DFT results

HSE06 gives Ba1 Cu2 Mg1 (R-3m) a bulk modulus B0 of 34 GPa.